Simulation summary

rutile GeO2 (P42/mnm) with Nb at 6.25% of the Ge positions and a dopant density of 2.2 × 10²¹ /cm³, periodic neutral impurities, r2SCAN lattice of the undoped host, spin-orbit coupling neglected by TASK on r²SCAN geometries (remark: not checked against measurements) -> magnetic moment per dopant 1 μB, magnetic moment on Nb 0.82 μB, magnetic moment on Nb's neighbors -0.12 μB
2H-MoTe2 (P63/mmc) substitutionally doped with arsenic to 2.6×10²⁰ cm⁻³ (1% of the tellurium sites), bulk layered host at its undoped r2SCAN+rVV10 lattice constants, regularly spaced neutral dopants, without spin-orbit effects by r²SCAN on r²SCAN+rVV10 geometries (remark: not checked against measurements; the moment in the relaxation may come from a coarse k-mesh) -> magnetic moment per dopant 0.15 μB